Calculated properties

diamond-cubic Ge [Fd-3m], Mn on Ge's site, at the measured lattice, charge -1, spin 2, about Cs symmetry, nucleus: Ge with 4 Ge at 2.42 to 2.46 Å, 4.06 Å from the atom with the most spin, mean of 2 alike by HSE06 (remark: the isotropic part lacks core polarization) -> isotropic component of the germanium-73 hyperfine tensor -2.84 MHz, ⁷³Ge axial hyperfine parameter b (defined by A∥ = a + 2b) -0.21 MHz